Within r2SCAN, cubic CrNi2Al in No. 225 is found to have a net magnetic moment of 1.07 μB/atom.
Within PET-OMat-S (machine-learned potential), cubic RbLaV2O6 in No. 225 is found to have a shear modulus (Hill average) of 76.48 GPa, a Young's modulus (Hill average) of 199.2 GPa, a Poisson's ratio (Hill average) of 0.302, a longitudinal speed of sound in a polycrystal of 6.821 km/s, a transverse speed of sound in a polycrystal of 3.633 km/s and an elastic Debye temperature of 526.4 K.
monoclinic H2TeAsF5 in No. 4 was studied in r²SCAN+D3(BJ), where its mean distance from the As site to its 2 nearest neighbours equals 1.514 Å.
Within r2SCAN, rhombohedral Sr3Ta2O8 in No. 166 (+2% uniaxial strain along [1-100], other dimensions held) is found to have a calculated band gap of 4.78 eV.
cubic Laves phase UIr2 was studied in PBEsol+SOC (remark: doubtful), where its net magnetic moment equals 0.25 μB/atom.
Within HSE06, tetragonal CsNaOsO4 in No. 82 (+2% uniaxial strain along [001], other dimensions held) is found to have a calculated band gap of 2.40 eV.
monoclinic C2H8FN4O4P in No. 9 (-1.5% uniaxial strain along [001]) was studied in HSE06+D3, where its calculated smallest direct gap equals 6.705 eV, its energy relative to the unstrained cell equals 0.169 meV/atom and its uniaxial stress, positive in tension equals -0.370 GPa.
Within r2SCAN, orthorhombic Nb2WCo4Ag in No. 47 is found to have a calculated band gap of 0.00 eV.